Simulation summary

| Formula | Space group | System | Theory | Formation enthalpy [eV per atom] | measured |
|---|---|---|---|---|---|
| Co₂Cs₃O₅Br | P3m1, #156 | - | r2SCAN+U | -1.34 | - |
| CuLuGe | P6₃/mmc, #194 | spin-unpolarized | r2SCAN meta-GGA | -0.69 | - |
| WHgCa₂O₆ | P2₁/c, #14 | - | r2SCAN meta-GGA | -2.41 | - |
| OsLiAs | P4/nmm, #129 | - | r2SCAN meta-GGA | -0.32 | - |
| NpAsTe | P2₁/m, #11 | - | r2SCAN meta-GGA | -1.17 | - |
| CdTiB₂O₆ | P6₃/m, #176 | - | r2SCAN meta-GGA | -2.56 | - |
| LaPS | Pnma, #62 | - | r2SCAN+rVV10 | -1.93 | - |
| KNO₂ | Cm, #8 | - | HSE06 hybrid DFT | -0.91 | formation enthalpy = -370.2 kJ/mol (monoclinic, 298 K) |
| Ba₉Ag₂As₂S₇ | R3̄m, #166 | - | DFT (PBE) | -1.73 | - |
| FeFrF₄ | Pmma, #51 | - | r2SCAN+U | -2.81 | - |
| Rh₂CuO₆ | Pnnm, #58 | - | r2SCAN meta-GGA | -0.75 | - |
| BiFe₃ | Pm3̄m, #221 | - | r2SCAN meta-GGA | 0.39 | - |
| Tl₂HgS | R3̄m, #166 | spin-unpolarized | r2SCAN+rVV10 | -0.26 | - |
| Al₂Be₃Ni | P6₃/mmc, #194 | - | DFT (PBEsol) | -0.27 | - |
| ThSrBr₆ | Pmma, #51 | - | r2SCAN+rVV10 | -2.11 | - |
| SrCa2MnN3 | P21/m | - | r2SCAN meta-GGA | -0.96 | - |